Calculated properties

* orthorhombic SnAl4SiO10 [Amm2]: PBEsol mean Sn–neighbor distance (6 nearest neighbors) 2.057 Å
* monoclinic SnHfSeS3 [C2/m]: r²SCAN+D3(BJ) mean Sn–neighbor distance (6 nearest neighbors) 2.615 Å, mean Hf–neighbor distance (6 nearest neighbors) 2.579 Å
* monoclinic Sn4MgSe3Te2 [Cm]: PBE mean Sn–neighbor distance (6 nearest neighbors) 3.106 Å
* monoclinic GeSn3O8 [P2/m]: PBEsol mean Sn–neighbor distance (6 nearest neighbors) 2.058 Å
* monoclinic SnHfZrPb3O9 [Pm]: r2SCAN mean Sn–neighbor distance (6 nearest neighbors) 2.066 Å, mean Hf–neighbor distance (6 nearest neighbors) 2.081 Å
* monoclinic SbSn2 [P2]: PBEsol mean Sn–neighbor distance (6 nearest neighbors) 3.076 Å